Calculated properties

According to MACE-MPA-0+D3(BJ) (machine-learned potential), neutral antisite C on the Si sublattice ($\mathrm{C_{Si}}$) (site 2 of 3) in 6H-SiC in P6$_{3}$mc, no. 186 (48-atom cell, C-rich) has a formation energy of 3.50 eV.
At the r²SCAN level, the neutral Se self-interstitial ($\mathrm{Se_{i}}$) in kesterite-type Cu$_{2}$ZnGeSe$_{4}$ (32-atom cell, from the pure elements) (remark: doubtful: it includes the strain energy of another functional's geometry) shows a formation energy of 3.27 eV.